Calculated properties

According to PBEsol, K2CuAuI6 (space group I4/mmm) has a volume per atom of 37 A^3/atom.